First-principles data

Formula, Symmetry, System, Method, Substitution energy [eV]
K₆InTe₄Cl, "P6₃mc, #186", "Sb on the Te site (4-fold site), substitution level 1/8", DFT-r2SCAN, 2.3
Ba₃Tb₂O₅Cl₂, "I4/mmm, #139", "Br on the Cl site, substitution level 1/4", PET-OMat-S (machine-learned potential), 0.6
Pt3Bi2Se2, I213, "Te substituting for Se, 1 in 8", DFT-r2SCAN, 0.2
kesterite Cu₂ZnSnSe₄, -, "Zr on the Sn site, substitution level 1/5", SevenNet-0 (machine-learned potential), -1.7